Calculated properties

At the LDA level, a Sb substitutional on Sn in half-Heusler hafnium nickel stannide (1 out of 8) shows a ΔE_sub of -0.03 eV.
According to PBE, an As substitutional on Si in LaNi2SnSi [I4mm] (1 out of 5) has a ΔE_sub of -0.31 eV.
According to LDA, an Ag substitutional on Fe in iron triantimonide (FeSb3) [Im-3] (1 out of 8) (remark: doubtful: it includes the strain energy of another functional's geometry) has a ΔE_sub of 0.24 eV.
According to SevenNet-0 (machine-learned potential), F substituting for O (next to 4 Zn) in CdZnO2 [P3m1] (1 in 16) has a ΔE_sub of -0.84 eV.
According to PET-OMat-S (machine-learned potential), a Ga substitutional on Sn in chalcopyrite-type zinc tin antimonide (1 out of 8) has a ΔE_sub of -0.05 eV.
According to LDA, a C substitutional on N (next to 1 Ge and 2 Si) in ordered Ge0.5Si2.5N4 [I-4] (1 out of 16) (remark: doubtful: it includes the strain energy of another functional's geometry) has a ΔE_sub of 3.75 eV.
At the r²SCAN level, a Pb substitutional on W in TaWMoN3 [R3] (1-in-4 doping, with +0.75% equibiaxial strain parallel to (0001)) (remark: doubtful: it includes the strain energy of another functional's geometry) shows a ΔE_sub of 3.43 eV.
At the PBEsol level, a Cr substitutional on Mn in Mg3MnNi2 [Fd-3m] (1 out of 4) shows a ΔE_sub of 0.50 eV.
According to PBE, Sb at a substitutional site in carbon (C) [R-3m] (1-in-32 doping, with +0.5% equibiaxial strain parallel to (111)) (remark: doubtful: it includes the strain energy of another functional's geometry) has a ΔE_sub of 15.59 eV.
At the PBEsol level, a P substitutional on C (next to 2 Hf and 4 Zr) in HfZr4C2N3 [Cm] (1 out of 6) (remark: doubtful: it includes the strain energy of another functional's geometry) shows a ΔE_sub of 1.18 eV.
At the WC level, a Pb substitutional on Ti (site 2 of 2) in ordered Hf0.5Ti0.5N [P2/m] (1 out of 6) (remark: doubtful: it includes the strain energy of another functional's geometry) shows a ΔE_sub of 7.89 eV.
At the PBEsol level, Mo substituting for Ta (site 2 of 2) in Ta3WN4 [P-6m2] (1 in 12) (remark: doubtful: the cell isn't fully relaxed) shows a ΔE_sub of 1.60 eV.
According to PET-MAD-S 1.6+D3(BJ) (machine-learned potential), Al substituting for Cd (next to 4 Te) in ZnCd3Se2Te2 [P3m1] (1 in 12) has a ΔE_sub of -0.07 eV.
At the PET-OMAD-S (machine-learned potential) level, a Mg substitutional on Li in stage-1 LiC6 (1-in-6 doping, with -3% equibiaxial strain parallel to (0001)) shows a ΔE_sub of 2.05 eV.
According to WC, Ge substituting for C (next to 6 Ta) in TiTa3Al2C2 [P3m1] (1 in 8) (remark: doubtful: it includes the strain energy of another functional's geometry) has a ΔE_sub of 5.18 eV.
According to PBEsol, an Au substitutional on Ge (site 1 of 2) in SnGe2SeTe2 [Cm] (1 out of 8) has a ΔE_sub of 0.68 eV.
According to PET-OMat-S (machine-learned potential), a Pb substitutional on Mo in TiMoAl6 [C2/m] (1 out of 6) has a ΔE_sub of 4.00 eV.
According to SCAN, Bi substituting for Ge in GeSi7 [Amm2] (1 in 4) (remark: doubtful: it includes the strain energy of another functional's geometry) has a ΔE_sub of 1.74 eV.
At the PBE+D3(BJ) level, a P substitutional on Se (site 4 of 4) in SnSSe [Cm] (1 out of 8) shows a ΔE_sub of 1.74 eV.
At the PBEsol level, Ga substituting for In in Zr2InC MAX phase [P63/mmc] (1 in 8) shows a ΔE_sub of 0.05 eV.
According to PBE+D3(BJ), an Al substitutional on Zn in ordered Cd0.5Zn0.5S0.5Se0.5 [R3m] (1 out of 7) (remark: doubtful: it includes the strain energy of another functional's geometry) has a ΔE_sub of 0.44 eV.
According to PW91, a Ca substitutional on Ba in ordered BaHf0.5Zr0.5O3 [P4/mmm] (1 out of 6) (remark: doubtful: it includes the strain energy of another functional's geometry) has a ΔE_sub of 0.80 eV.
At the PBEsol level, a Te substitutional on P (site 1 of 2) in In3P2Sb [P3m1] (1 out of 8) (remark: doubtful: it includes the strain energy of another functional's geometry) shows a ΔE_sub of 0.26 eV.
At the r²SCAN level, an O substitutional on C (site 2 of 3) in Ta4WC5 [R-3m] (1 out of 20) (remark: doubtful: it includes the strain energy of another functional's geometry) shows a ΔE_sub of -2.15 eV.